DFT results

According to DFT-r2SCAN, CsRbSe2 [Imm2] has a formation energy of -1.11 eV/atom.

According to DFT-r2SCAN, copper cobalt oxide (Cu3Co3O8) [C222_1] has a cell volume per atom of 9.6 Å³ per atom.

According to DFT-r2SCAN, half-Heusler NiScSb has a net magnetization of 0.00 μ_B/atom.

According to DFT-r2SCAN, AgK2IO6 [Cmmm] has a net magnetization of 0.00 μ_B/atom.

At the DFT-r2SCAN level, Rb2K4O3 [Cmcm] shows a net magnetization of 0.00 μ_B/atom.

At the r²SCAN+U+rVV10 level, Ti2SeBr4 [C2/m] shows a calculated direct gap E_g^dir of 1.77 eV.

At the DFT-r2SCAN level, calcium silver oxide (CaAg2O4) [I4_1/a] shows a cell volume per atom of 12.7 Å³ per atom.

At the DFT-r2SCAN level, cesium sodium rhodium arsenide (CsNaRh4As4) [P4/mmm] shows a density of 6.67 g/cm3, an E_hull (compound itself excluded from the hull) of -1 meV/atom, a cohesive energy of the solid of 4.17 eV/atom and a Fermi-level density of states of 0.29 per eV per atom.